| Formula | Space group | Method | Result |
|---|---|---|---|
| Rb₂CdI₂Cl₂ | Ama2, No. 40 | r2SCAN+rVV10 | minimum cadmium–chlorine bond distance d_min 2.48 Å; minimum cadmium–iodine bond distance d_min 2.78 Å; minimum rubidium–chlorine bond distance d_min 3.21 Å |
| Rb₂Ag₂SrI₆ | C2/m, No. 12 | r2SCAN+rVV10 | minimum silver–iodine bond distance d_min 2.72 Å; minimum strontium–iodine bond distance d_min 3.24 Å; minimum rubidium–iodine bond distance d_min 3.60 Å |
| LaY₂Te₃ | Immm, No. 71 | r2SCAN+rVV10 | minimum yttrium–tellurium bond distance d_min 3.04 Å; minimum lanthanum–tellurium bond distance d_min 3.12 Å |
| PbGe(PO₄)₂ | C2/m, No. 12 | r2SCAN meta-GGA | minimum phosphorus–oxygen bond distance d_min 1.51 Å; minimum germanium–oxygen bond distance d_min 1.83 Å; minimum lead–oxygen bond distance d_min 2.61 Å |
| ZrPd₂P₂ | P3̄m1, No. 164 | r2SCAN meta-GGA | minimum palladium–phosphorus bond distance d_min 2.37 Å; minimum zirconium–phosphorus bond distance d_min 2.72 Å |
| ZrRuRhIn | F4̄3m, No. 216 | r2SCAN meta-GGA | minimum ruthenium–indium bond distance d_min 2.79 Å; minimum zirconium–rhodium bond distance d_min 2.79 Å; minimum zirconium–ruthenium bond distance d_min 2.79 Å |
| Sc₂AuSn | P2₁/m, No. 11 | r2SCAN meta-GGA | minimum scandium–gold bond distance d_min 2.81 Å; minimum gold–tin bond distance d_min 2.88 Å |
| ZrIrPdZn | F4̄3m, No. 216 | r2SCAN meta-GGA | minimum iridium–zinc bond distance d_min 2.75 Å; minimum zirconium–iridium bond distance d_min 2.75 Å; minimum zirconium–palladium bond distance d_min 2.75 Å |
| Mg₆ZnIn₁₂ | R3̄, No. 148 | r2SCAN meta-GGA | minimum magnesium–zinc bond distance d_min 3.00 Å; minimum magnesium–indium bond distance d_min 3.04 Å; minimum zinc–indium bond distance d_min 3.04 Å |
| CaCuAgIn | F-43m | r2SCAN meta-GGA | minimum calcium–silver bond distance d_min 2.96 Å; minimum calcium–copper bond distance d_min 2.96 Å; minimum copper–indium bond distance d_min 2.96 Å |
| CaLaIn₂ | Fm3̄m, No. 225 | r2SCAN meta-GGA | minimum calcium–indium bond distance d_min 3.38 Å; minimum lanthanum–indium bond distance d_min 3.38 Å |
| CaPdAl₁₁ | C2/m, No. 12 | r2SCAN meta-GGA | distance between nearest aluminum atoms 2.60 Å; minimum palladium–aluminum bond distance d_min 2.60 Å; minimum calcium–aluminum bond distance d_min 3.30 Å |
| C30H22F10N2O4 | P-1 | r2SCAN+rVV10 | minimum hydrogen–oxygen bond distance d_min 0.99 Å; minimum hydrogen–nitrogen bond distance d_min 1.01 Å; minimum carbon–hydrogen bond distance d_min 1.08 Å; minimum carbon–oxygen bond distance d_min 1.23 Å; minimum carbon–fluorine bond distance d_min 1.33 Å; distance between nearest carbon atoms 1.38 Å |
| Na₃Er₃TeS₈ | R3̄m, No. 166 | r2SCAN meta-GGA | minimum tellurium–sulfur bond distance d_min 2.67 Å; minimum erbium–sulfur bond distance d_min 2.71 Å; minimum sodium–sulfur bond distance d_min 2.90 Å |
| Mg2Ir6B | Fm-3m | r2SCAN meta-GGA | minimum iridium–boron bond distance d_min 2.07 Å; minimum magnesium–iridium bond distance d_min 2.81 Å |
| SrLaPd₂In₄ | Amm2, No. 38 | r2SCAN meta-GGA | minimum palladium–indium bond distance d_min 2.80 Å; minimum lanthanum–palladium bond distance d_min 3.02 Å; minimum strontium–palladium bond distance d_min 3.03 Å |
| Rb₂MgGaSb₂ | Ibam, No. 72 | r2SCAN+rVV10 | minimum gallium–antimony bond distance d_min 2.89 Å; minimum magnesium–antimony bond distance d_min 2.91 Å; minimum rubidium–antimony bond distance d_min 3.65 Å |
| YMg₃Rh₄ | P4/mmm, No. 123 | r2SCAN meta-GGA | minimum magnesium–rhodium bond distance d_min 2.70 Å; minimum yttrium–rhodium bond distance d_min 2.80 Å |
| CsKCd2P2 | P-3m1 | r2SCAN+rVV10 | minimum cadmium–phosphorus bond distance d_min 2.54 Å; minimum potassium–cadmium bond distance d_min 3.50 Å; minimum cesium–phosphorus bond distance d_min 3.81 Å |
| TiCu4Al | Cmmm | r2SCAN meta-GGA | distance between nearest copper atoms 2.49 Å; minimum copper–aluminum bond distance d_min 2.56 Å; minimum titanium–copper bond distance d_min 2.56 Å |
| Ba₃Mg₂Bi₄ | C2/m, No. 12 | r2SCAN+rVV10 | minimum magnesium–bismuth bond distance d_min 2.94 Å; minimum barium–bismuth bond distance d_min 3.54 Å |
| Mg₆InSn₂ | Immm, No. 71 | r2SCAN meta-GGA | distance between nearest magnesium atoms 3.13 Å; minimum magnesium–indium bond distance d_min 3.15 Å; minimum magnesium–tin bond distance d_min 3.15 Å |
| FrZnAmSe₃ | Cmcm, No. 63 | r2SCAN+rVV10 | minimum zinc–selenium bond distance d_min 2.43 Å; minimum americium–selenium bond distance d_min 2.91 Å; minimum francium–selenium bond distance d_min 3.66 Å |
| Na₂Pb₂Ge₂O₇ | P3̄, No. 147 | r2SCAN meta-GGA | minimum germanium–oxygen bond distance d_min 1.75 Å; minimum lead–oxygen bond distance d_min 2.23 Å; minimum sodium–oxygen bond distance d_min 2.40 Å |